DFT results

- reaction CH3C(CH2)CHC(CH3)CH2O* → dmpd* + O* on Ru(0001), dmpd: 2,4-dimethylpentadienyl: harmonic transition-state theory on r2SCAN+rVV10//rev-vdW-DF2 (remark: the same calculation in rev-vdW-DF2 missed its lab check on barriers) log10 of the forward rate constant in s⁻¹ at 200 °C 5.3, log10 of the forward rate constant in s⁻¹ at 300 °C 6.8, log10 of the forward rate constant in s⁻¹ at 400 °C 7.9, log10(k_rev/s⁻¹) at 300 °C, per site at unit coverages -5.5